Calculated properties

- CuCoTi (Cmcm): r²SCAN shortest Ti–Co bond length 2.51 Å, distance between nearest copper atoms 2.52 Å
- K2PtCl6-type N2H8ReBr6: r²SCAN+rVV10 shortest N–H bond length 1.03 Å, shortest Re–Br bond length 2.51 Å
- PbLi2Cl4 (I-42d): r²SCAN shortest Li–Cl bond length 2.38 Å, shortest Pb–Cl bond length 2.89 Å
- Pd2IrSr8 (C2/m): r²SCAN+rVV10 distance between nearest palladium atoms 2.84 Å, shortest Sr–Ir bond length 2.86 Å, shortest Sr–Pd bond length 2.98 Å